DFT results

| compound | symmetry | case | theory | result |
|---|---|---|---|---|
| 2H graphite (carbon) | - | ultrathin sheet, thickness of 2 layers | rev-vdW-DF2 | mean nearest-neighbor separation 1.423 Å; thickness between the outermost atoms 3.358 Å; average spacing between neighboring layers 3.358 Å |
| orthorhombic Sr$_2$HfO$_4$(010) surface | Pbam | 10.3 Å thick film | PBE | mean nearest-neighbor separation 2.187 Å; slab thickness between the outermost nuclei 8.790 Å; shortest interatomic contact 2.047 Å |
| trigonal Zr$_2$TaC$_3$(10$\bar{1}$0) surface | P$\bar{3}$m1 | 8.4 Å thick film | r²SCAN | mean nearest-neighbor separation 2.165 Å; slab thickness between the outermost nuclei 7.205 Å; shortest interatomic contact 2.060 Å |
| orthorhombic CdCoF$_4$(010) surface | Cmmm | 6.9 Å thick film | PBEsol | mean nearest-neighbor separation 2.067 Å; slab thickness between the outermost nuclei 6.299 Å; shortest interatomic contact 1.971 Å |
| rhombohedral Ti$_2$Cl$_3$Br$_3$ | R3 | ultrathin sheet, layer count 1 | PBE+D3(BJ) | mean nearest-neighbor separation 2.478 Å; thickness between the outermost atoms 2.917 Å; lattice parameter a 6.172 Å |
| hexagonal In$_2$SeS | P6$_3$mc | ultrathin sheet, layer count 1 | PBE+D3(BJ) | mean nearest-neighbor separation 2.599 Å; thickness between the outermost atoms 5.289 Å; lattice parameter a 3.948 Å |
| orthorhombic InGa$_2$N$_3$(100) surface | Cmc2$_1$ | 5.0 Å thick film | PBE | mean nearest-neighbor separation 1.922 Å; slab thickness between the outermost nuclei 3.606 Å; shortest interatomic contact 1.852 Å |
| merenskyite (palladium ditelluride) | - | (10$\bar{1}$0) surface plane, 10.6 Å thick film | PBE | mean nearest-neighbor separation 2.676 Å; slab thickness between the outermost nuclei 9.276 Å; shortest interatomic contact 2.673 Å |
| MoGeSi | I4mm | (110) surface, 6.9 Å film | PBEsol | mean nearest-neighbor separation 2.562 Å; slab thickness between the outermost nuclei 4.828 Å; shortest interatomic contact 2.507 Å |
| monoclinic WMoS$_2$Se$_2$ | Cm | ultrathin sheet, layer count 1 | r2SCAN+D3(BJ) | mean nearest-neighbor separation 2.445 Å; thickness between the outermost atoms 3.357 Å; lattice parameter a 3.233 Å; unit-cell edge length b 5.602 Å |
| tetragonal Ti$_2$CN(110) surface | P4/mmm | 8.6 Å thick film | PBE | mean nearest-neighbor separation 2.079 Å; slab thickness between the outermost nuclei 6.573 Å; shortest interatomic contact 1.993 Å |
| monoclinic RuNi$_7$Si$_4$(100) surface | C2/m | 5.1 Å thick film | PBEsol | mean nearest-neighbor separation 2.272 Å; slab thickness between the outermost nuclei 4.519 Å; shortest interatomic contact 2.213 Å |
| hexagonal diyttrium dioxide sulfide(11$\bar{2}$0) surface | P$\bar{3}$m1 | 3.8 Å thick film | PBEsol | mean nearest-neighbor separation 2.209 Å; slab thickness between the outermost nuclei 2.078 Å; shortest interatomic contact 2.075 Å |
| rock salt tantalum(IV) carbide(110) surface | Fm$\bar{3}$m | 11.0 Å thick film | PBEsol | mean nearest-neighbor separation 2.172 Å; slab thickness between the outermost nuclei 9.464 Å; shortest interatomic contact 2.088 Å |
| NbO | Pm-3m | (110) surface, 7.9 Å film | PBEsol | mean nearest-neighbor separation 2.052 Å; slab thickness between the outermost nuclei 6.003 Å; shortest interatomic contact 2.028 Å |
| orthorhombic TaNb$_3$N$_4$(100) surface | Imm2 | 4.4 Å thick film | PBEsol | mean nearest-neighbor separation 2.025 Å; slab thickness between the outermost nuclei 2.928 Å; shortest interatomic contact 1.977 Å |